Fe2Co5Ni5 in C2/m, -0.5% biaxial strain in the (010) plane by GGA-PBEsol => d_max from Ni to its first coordination shell 2.482 Å, out-of-plane strain normal to (010) 0.587 %
orthorhombic Mo2WCo5Ni4 in Pmm2, P = 2 GPa by r²SCAN => d_max from Ni to its first coordination shell 2.578 Å, relative volume change -0.717 %
orthorhombic NbNi2Al8 in Immm, +3% equibiaxial strain in (100) by r²SCAN => d_max from Ni to its first coordination shell 2.790 Å, out-of-plane strain normal to (100) -2.417 %
orthorhombic MoNiAg2Al6 in Amm2, P = 6 GPa by r²SCAN => d_max from Ni to its first coordination shell 2.779 Å, relative volume change -4.254 %
α-nickel molybdate, +2.4% equibiaxial strain in (001) by HSE => d_max from Ni to its first coordination shell 2.146 Å, out-of-plane strain normal to (001) -1.934 %
rammelsbergite (nickel diarsenide), +2.25% equibiaxial strain in (001) by r²SCAN => d_max from Ni to its first coordination shell 2.397 Å, out-of-plane strain normal to (001) -2.129 %
orthorhombic La4NiO8 in Cmmm, uniaxially strained by -1% along [001] by r²SCAN => d_max from Ni to its first coordination shell 2.002 Å, avg. transverse strain ε_T 0.320 %